Computed values

- amorphous In-Ga-Zn oxide (In:Ga:Zn = 2:2:1), Ga atom (bonded to 4 O; 3.22 Å from the defect) at interstitial H (charge +1; as a hydroxyl; nearest metals In at 2.6 Å, In at 2.8 Å, In at 2.9 Å, In at 3.0 Å and Ga at 3.1 Å): LAK on r2SCAN geometries (remark: such values missed their lab check; a learned potential made the glass) nuclear quadrupole coupling constant C_Q of ⁷¹Ga -15.3 MHz
- amorphous InGaZnO4 (cooled at 3 K/ps), Ga atom (bonded to 4 O at 1.80 to 1.87 Å), defect-free, quenched sample 3: HSE06 on r2SCAN geometries (remark: such values missed their lab check; a learned potential made the glass; the sign means little, as η is near 1) nuclear quadrupole coupling constant C_Q of ⁷¹Ga -13.2 MHz
- amorphous In-Ga-O with In:Ga = 3:1, Ga atom (bonded to 6 O; to 5 O without the defect; 2.59 Å from the defect) at an O vacancy holding two H (charge +2; as one H on metal and a hydroxyl; the missing O was bonded to 3 In; nearest metals In at 1.8 Å, In at 2.2 Å, In at 2.3 Å, In at 3.7 Å and In at 3.7 Å): r²SCAN (remark: such values missed their lab check; a learned potential made the glass) nuclear quadrupole coupling constant C_Q of ⁷¹Ga 17.2 MHz, EFG tensor asymmetry 0.12
- a-InGaZnO (In:Ga:Zn = 3:2:1), Ga atom (bonded to 4 O; 2.96 Å from the defect) at interstitial H (charge +1; as a hydroxyl; nearest metals Zn at 2.4 Å, Ga at 2.5 Å, In at 2.6 Å, In at 2.9 Å and Ga at 3.0 Å): LAK on r2SCAN geometries (remark: such values missed their lab check; a learned potential made the glass; the sign means little, as η is near 1) nuclear quadrupole coupling constant C_Q of ⁷¹Ga -12.1 MHz
- a-InGaZnO (In:Ga:Zn = 2:3:1), Ga atom (bonded to 4 O at 1.77 to 1.88 Å), defect-free, melt-quenched sample 1: r²SCAN (remark: such values missed their lab check; a learned potential made the glass) nuclear quadrupole coupling constant C_Q of ⁷¹Ga -13.9 MHz, EFG tensor asymmetry 0.50
- amorphous Ga-Zn oxide (Ga:Zn = 1:1), Ga atom (bonded to 4 O at 1.81 to 1.90 Å), defect-free, quenched sample 2: r2SCAN with semicore states (remark: such values missed their lab check; a learned potential made the glass) nuclear quadrupole coupling constant C_Q of ⁷¹Ga 26.4 MHz
- a-InGaZnO (In:Ga:Zn = 1:3:2), Ga atom (bonded to 4 O; 3.37 Å from the defect) at an O vacancy (charge +2; the missing O was bonded to 1 In, 1 Ga and 2 Zn; nearest metals In at 2.4 Å, Zn at 2.5 Å, Zn at 2.8 Å, Ga at 3.0 Å and Ga at 3.3 Å): r²SCAN (remark: such values missed their lab check; a learned potential made the glass) nuclear quadrupole coupling constant C_Q of ⁷¹Ga 14.9 MHz, EFG tensor asymmetry 0.34
- a-InGaZnO (In:Ga:Zn = 4:2:3), Ga atom (bonded to 4 O; 3.83 Å from the defect) at interstitial H (charge +1; as a hydroxyl; nearest metals Zn at 2.5 Å, Zn at 2.5 Å, In at 2.5 Å, Ga at 2.8 Å and Ga at 2.8 Å): HSE06 on r2SCAN geometries (remark: such values missed their lab check; a learned potential made the glass) nuclear quadrupole coupling constant C_Q of ⁷¹Ga 20.0 MHz